H elimination from adsorbed cyclo[CH2CH2CHCHCHCHCHCH] to cyclo[CH2CHCHCHCHCHCHCH]* and H* on the η2-CuAl(001) surface terminated by both Al and Cu (axes b < c < a) | r²SCAN+rVV10//rev-vdW-DF2 (remark: the same calculation in rev-vdW-DF2 missed its lab check) | activation barrier relative to the adsorbed reactant: 1.29 eV | transition-state energy referenced to the vapor-phase reactant: -1.52 eV
reaction Ru(cymene)(tmm)* → Ru(cyclo[C(CH(CH3)2)CHCHC(CH2)CHCH])(tmm)* + H* on Ru(0001) precovered with 5.0 O per nm², 1.59 nm² cell, cymene: p-cymene, tmm: trimethylenemethane | rev-vdW-DF2 (remark: this method missed its lab check on clean surfaces' barriers; any barrier to entering the layer is left out) | transition-state energy referenced to the vapor-phase reactant: -1.02 eV
restructured variant of non-crystalline Si3N4 carrying both NH and F, one impact of a neutral 50 eV Ar atom, incident at 75° from the normal, on a line that passes 1.95 Å from F 0.4 Å below the top and 1.99 Å from H 0.7 Å above the top, slab at 0 K | r²SCAN molecular dynamics (remark: not checked against measurements; one trajectory, not a mean; a learned potential made the glass) | kinetic energy of the reflected argon atom: 40.84 eV | kinetic energy of reflected argon normalised to its impact energy (E/E0): 81.7 % | exit angle of the scattered Ar from the surface normal: 81 degrees | lab-frame scattering angle of reflected Ar w.r.t. its incident direction: 26 degrees
NiAl (space group Pm-3m, No. 221), cleavage fracture on a (110) plane decorated with Al_Ni substitutional defects, areal density 2.16 Al nm⁻² (1 in every 4 primitive cells of the plane), uncharged cell, interlayer spacing at the cut 2.02 Å, Ni and Al exposed on both surfaces | r²SCAN (remark: not checked against measurements) | change in work of separation per Al solute atom vs. the undoped crystal, without surface relaxation: -0.89 eV | theoretical cohesive strength for rigid-block separation: 26.5 GPa | relative change in maximum cleavage stress compared with the pristine crystal: -5.2 %
ferroelectric orthorhombic HfO2, N_O, on O bonded to 3 Hf at 2.10 Å on average, magnetization 0 μB per cell at charge +3 and 1 μB per cell at charge +2 | HSE06 + one-dimensional multiphonon theory (remark: it has rearranged away from the named sites; a lower electronic state was found; the carrier changes its orbital on the way; one vibration describes it poorly; such values missed their lab check badly, and real capture can be far faster) | hole trapping cross-section at 300 K, direct multiphonon mechanism, trap charge +2 before capture: 8.8e-21 cm² | hole trapping cross-section at 150 K, direct multiphonon mechanism, trap charge +2 before capture: 1.1e-23 cm² | hole trapping cross-section at 450 K, direct multiphonon mechanism, trap charge +2 before capture: 1.9e-19 cm² | hole capture coefficient Cp at 300 K by direct multiphonon capture, initial charge state +2: 5.5e-14 cm³/s | thermal activation energy of σp near 300 K, hole capture by the defect in charge state +2: 0.22 eV
GaN, (P_N–B_Ga) defect complex, charge +1, spin 1/2, about Cs symmetry, nucleus: Ga with 4 N at 1.95 to 2.09 Å, 3.1 Å from the atom with the most spin | HSE06 (remark: this charge is never the stable one; the isotropic part lacks core polarization) | A_iso(⁶⁹Ga): -27.1 MHz | anisotropic part (A∥ − a_iso)/2 of the ⁶⁹Ga hyperfine interaction: 1.81 MHz
In2O3 (Ia-3) with Br on 4.17% of the O sites (1.9×10²¹ cm⁻³), periodic array of neutral dopants, at the undoped r2SCAN lattice, no spin-orbit coupling | TASK on r²SCAN geometries (remark: the same calculation in HSE06 missed its lab check) | EF relative to the VB edge: 4.202 eV | optical band gap widening: 1.567 eV | electron optical mass: 0.464 m0 | ħω_p: 2.38 eV
formation of [B(C2H4NO2)(OH)3]⁻ from [B(C2H4NO2)(OH)2] and H2O in aqueous solution with release of H⁺, ligand, in any protonation state: glycinate | r²SCAN-D4/SMD//B3LYP-D4 with 12 explicit outer waters (remark: the same calculation in ωB97M-V/SMD missed its lab check; the method's mean absolute error on like measurements is 2.6 log units) | pK_a at 25 °C: 5.4